Calculated properties

crystal, space group, system, method, remark, result
Rb2TcCl2Br4, I4/mmm, "(101) surface, 11.7 Å film", DFT (PBEsol), -, D(E) averaged from about 0.2 eV below to about 0.2 eV above EF 1.351 states/eV per atom
TiNb5, Cmmm, "(100) facet, 9.2 Å thick", DFT (PBEsol), -, D(E) averaged from about 0.2 eV below to about 0.2 eV above EF 1.435 states/eV per atom
LaAg2Zn, -, "slab cut parallel to the (11-20) plane, thickness t ≈ 11 Å (ordered-cell indices)", BEEF-vdW, -, D(E) averaged from about 0.2 eV below to about 0.2 eV above EF 0.836 states/eV per atom
ZrPdAg, I4mm, "(110) facet, 12.3 Å thick", rev-vdW-DF2, -, D(E) averaged from about 0.2 eV below to about 0.2 eV above EF 0.646 states/eV per atom
TiW3, Fm-3m, "(110) facet, 8.9 Å thick", r2SCAN+SOC, -, D(E) averaged from about 0.2 eV below to about 0.2 eV above EF 0.877 states/eV per atom
V2HfMoO8, Cmm2, "(010) surface, 10.0 Å film", DFT (r2SCAN), -, D(E) averaged from about 0.2 eV below to about 0.2 eV above EF 0.299 states/eV per atom; electron spin polarization in an energy window around EF 99.98 %; largest on-site spin moment 1.617 Bohr magnetons
SrPt2CuGa, I-4m2, "(100) surface, 6.3 Å film", hybrid DFT (HSE06), doubtful, D(E) averaged from about 0.2 eV below to about 0.2 eV above EF 0.250 states/eV per atom
V4W, R-3m, "(0001) facet, 13.0 Å thick", DFT (PBEsol), -, D(E) averaged from about 0.2 eV below to about 0.2 eV above EF 1.449 states/eV per atom
YGa6, P4/nbm, "(101) facet, 4.6 Å thick", DFT (PBEsol), doubtful, D(E) averaged from about 0.2 eV below to about 0.2 eV above EF 0.608 states/eV per atom
Ti6BP2, P-62m, -, hybrid DFT (HSE06), -, D(E) averaged from about 0.2 eV below to about 0.2 eV above EF 0.253 states/eV per atom
ZrNi2Cu, I4/mmm, "(100) surface, 7.6 Å film", BEEF-vdW, -, D(E) averaged from about 0.2 eV below to about 0.2 eV above EF 0.883 states/eV per atom
CaRuCuSi2, I-4m2, "(100) facet, 6.0 Å thick", N12, -, D(E) averaged from about 0.2 eV below to about 0.2 eV above EF 0.516 states/eV per atom
Zr2PbC, P63/mmc, "(11-20) facet, 5.1 Å thick", vdW-DF, doubtful, D(E) averaged from about 0.2 eV below to about 0.2 eV above EF 0.645 states/eV per atom
GaAl2PAs2, Immm, -, vdW-DF-cx, -, D(E) averaged from about 0.2 eV below to about 0.2 eV above EF 0.420 states/eV per atom
ZrNiGa, P-62m, "(10-10) facet, 11.8 Å thick", DFT (r2SCAN), -, D(E) averaged from about 0.2 eV below to about 0.2 eV above EF 0.604 states/eV per atom
TiNb, P4/nmm, -, DFT-LDA, -, D(E) averaged from about 0.2 eV below to about 0.2 eV above EF 1.755 states/eV per atom; average band velocity magnitude at EF 3.174 10⁵ m/s